Computed values

PBEsol on HSE06 geometries run on SiO2 on diamond(111), mean line of the regular C atoms inside the diamond in a stack (remark: one small model of the interface) finished: spread (standard deviation) of initial-state 1s core-level shifts among carbon atoms = 0.03 eV
rev-vdW-DF2//r2SCAN+rVV10 run on Pt(111) with its terrace covered by 0.9 F per nm², etch step *PtF4 + *F → PtF5(g) (the Pt is an adatom, and takes F from the terrace), lateral cell area of 1.07 nm² (remark: not checked against measurements; its electronic state is in doubt; the initial surface has a lower form) finished: reaction energy with the adsorbed products as the final state = 0.13 eV
RPBE run on a regular Al-O bond near the interface of Al2O3 on GaN(0001), 1.6 Å into the amorphous Al2O3 from interface 1, the Ga face, (0001), of GaN against Al2O3, total charge 0, reaction: among the atoms of Al-O + HF, a step that breaks O-Al, Al-O and O-Al and forms Ga-O, O-Al, O-Al, O-Al, Al-O and Al-F (remark: one path at one site in one model; a more direct path may be much lower; not checked against measurements) finished: Ea,fwd = 0.90 eV, backward barrier = 1.05 eV
HSE06 on r2SCAN geometries run on amorphous In2O3, O atom (bonded to 4 In; 3.32 Å from the defect) at an O vacancy holding one H (charge +1; as H on metal; the missing O was bonded to 4 In; nearest metals In at 2.0 Å, In at 2.1 Å, In at 2.4 Å, In at 2.4 Å and In at 3.7 Å) (remark: such values missed their lab check; a learned potential made the glass) finished: ¹⁷O quadrupolar coupling constant C_Q = -1.26 MHz
transition-state theory on rev-vdW-DF2//r2SCAN+rVV10 run on AlN(101̄0) fully covered by NH₂ on the top Al sites and H on the top N sites, one per site, reaction N-AlMe2* + NH3 + NH3 → N-AlMe(NH2)* + CH4 + NH3 (co-reactant's ligand exchange; following N-H* + AlMe3 → N-AlMe2* + CH4; the grafted Al is bonded to one N and one NH2 of the surface), 0.93 nm² slab cell (remark: r2SCAN+rVV10 missed its lab check on barriers; a higher saddle may lie on the way) finished: log10(k/s⁻¹) from the adsorbed state at 100 °C = -13.0, log10(k/s⁻¹) from the adsorbed state at 200 °C = -7.9, log10(k/s⁻¹) from the adsorbed state at 300 °C = -4.7, log10(k/s⁻¹) from the adsorbed state at 400 °C = -2.4
harmonic transition-state theory on r2SCAN+rVV10//rev-vdW-DF2 run on CH₃F* → CH₃* + F* on C49 TiSi₂(021) (Si-terminated, a < c < b setting) (remark: the same calculation in rev-vdW-DF2 missed its lab check on barriers) finished: lg(k_fwd/s⁻¹) at 200 °C = 4.5, lg(k_fwd/s⁻¹) at 300 °C = 5.9, lg(k_fwd/s⁻¹) at 400 °C = 6.9, log10 kb (s⁻¹ per site, unit coverages) at 300 °C = -16.8, log₁₀ of the surface reaction probability per collision from the gas phase at 300 °C = -6.5
LDA on r2SCAN+rVV10 geometries run on free-standing Hf₀.₅Zr₀.₅O₂ slab (parent phase: polar orthorhombic Pca21, orientation: (110), cation layers: 8), polarized along c, alternating planes of hafnium and zirconium, 1 oxygen per 37 Å² of each face exchanged for 2 chlorine apiece (remark: not checked against measurements) finished: E_surf (mean of both faces, relative to the crystal and free HCl and H2O at 0 K) = 0.64 J m⁻², total energy referenced to the monoclinic (P21/c) bulk crystal and isolated HCl and H₂O at T = 0 K = 228.7 meV per cation, energy of the parent bulk crystal relative to the bulk monoclinic (P21/c) phase = 43.9 meV per cation, oxygen-to-chlorine substitution energy of the bare film per O replaced by 2 Cl (reactant HCl, byproduct H₂O, negative if favorable) = -2.620 eV, vacuum-level difference ΔE_vac between the two sides (absolute value) = 0.00 eV
scalar-relativistic r2SCAN run on isolated neutral Sc–Sn diatomic system, lowest-energy electronic state found finished: energy spacing of the two most stable electronic configurations identified at an interatomic distance of 0.25 Å = 0.53 eV, energy spacing of the two most stable electronic configurations identified at an interatomic distance of 0.3 Å = 0.54 eV, energy spacing of the two most stable electronic configurations identified at an interatomic distance of 0.4 Å = 0.52 eV, energy spacing of the two most stable electronic configurations identified at an interatomic distance of 0.45 Å = 0.09 eV, energy spacing of the two most stable electronic configurations identified at an interatomic distance of 0.5 Å = 0.09 eV, energy spacing of the two most stable electronic configurations identified at an interatomic distance of 0.6 Å = 0.21 eV
DFT-r2SCAN run on Si (Fd3̄m), ordered alloy with Ge on 1 of 8 Si sites, Si₇Ge (P4̄3m), uncharged cell, stretched in the [111] direction with all other strains free to relax finished: energy relative to the unstrained structure at 1% tensile strain = 1.2 meV atom⁻¹, energy relative to the unstrained structure at 2.5% tensile strain = 7.3 meV atom⁻¹, energy relative to the unstrained structure at 5% tensile strain = 28.6 meV atom⁻¹, energy relative to the unstrained structure at 7.5% tensile strain = 62.1 meV atom⁻¹, energy relative to the unstrained structure at 10% tensile strain = 106.4 meV atom⁻¹, energy relative to the unstrained structure at 12.5% tensile strain = 159.3 meV atom⁻¹
DFT-r2SCAN run on lithium- and phosphorus-codoped wurtzite AlN, with 8.33% and 8.33% of cation sites occupied, respectively, no applied stress, one SQS realization with cell contents Al₄₀Li₄P₄N₄₈ (remark: not checked against measurements) finished: a = 3.104 Å, c-axis lattice parameter = 4.963 Å
scalar-relativistic r2SCAN run on isolated neutral Ni–Rb diatomic system, different orbitals for different spins, lowest state found finished: mean-square total spin ⟨S²⟩ at a distance of 0.6 Å = 0.82, mean-square total spin ⟨S²⟩ at a distance of 0.7 Å = 0.78, mean-square total spin ⟨S²⟩ at a distance of 0.8 Å = 0.76, mean-square total spin ⟨S²⟩ at a distance of 0.9 Å = 0.75, mean-square total spin ⟨S²⟩ at a distance of 1 Å = 0.75, mean-square total spin ⟨S²⟩ at a distance of 1.1 Å = 0.75
transition-state theory on r2SCAN+rVV10 run on Ru(0001) surface covered by a quarter monolayer of oxygen on hcp sites in a (2×2) pattern, reaction Hf(NMe2)4 → Hf(NMe2)3* + NMe2* (Hf(NMe2)4 = tetrakis(dimethylamido)hafnium), A = 1.01 nm², P = 10 Pa (remark: this method missed its lab check on sticking probabilities; crowded by its periodic images; the saddle may be that of another motion) finished: log10 of the prefactor of the reaction from the adsorbed state in s⁻¹ at 250 °C = 13.4, lg(k/s⁻¹) for the reaction starting from the adsorbed state, 250 °C = 9.8
HSE06 on r2SCAN geometries run on amorphous In-Ga oxide (In:Ga = 3:1), O atom (bonded to 4 In at 2.03 to 2.50 Å), defect-free, quenched sample 3 (remark: such values missed their lab check; a learned potential made the glass) finished: ¹⁷O quadrupolar coupling constant C_Q = 3.67 MHz
r2SCAN+rVV10 with HSE06 band edges run on ZnTe, La-for-Zn substitution, under the most favourable growth conditions for the dopant, Δμ_La = -3.13 eV and Δμ_Zn = -0.03 eV relative to the elemental phases (remark: not checked against measurements) finished: E_form at the VBM (q = +1) = 0.98 eV, midgap formation energy = 2.14 eV
DD-r2SCAN run on zinc-blende SiGe, Si self-interstitial, ordered alloy, lowest-energy configuration for each charge state (remark: not checked against measurements) finished: relaxation volume in charge state 0 = 15.2 Å³, (dE_f/dε_∥)_min over orientations, (001) biaxial strain, tension positive, q = 0 = -136 meV/%, biaxial strain coefficient of the defect formation energy ((001) plane, tensile positive), highest value over all orientations, charge state 0 = -91 meV/%, strain derivative of the defect formation energy for uniaxial stress along [110] (tensile strain positive), charge state 0, minimum over defect orientations = -122 meV/%, rate of change of the formation energy with uniaxial-stress tensile strain along [110], q = 0, highest value over orientations = -10 meV/%
transition-state theory on optB88-vdW//r2SCAN+rVV10 run on a-Si₃N₄ with 4.3 NH₂/nm² and 4.3 NH/nm², MoCl5 adsorbed on a full inhibitor layer of hexafluoroacetylacetone (enol) (bound by Hhfac + NH2* → C5HO2F6* + NH3; 1.7 per nm²), less one molecule per cell,, A = 1.16 nm², P = 10 Pa (remark: not checked against measurements; one patch of a glass that a learned potential made; the slab has a lower form; with estimated vibrations) finished: base-10 logarithm of the equilibrium fractional coverage of the intact adsorbate at 400 °C, without reactions = -4.0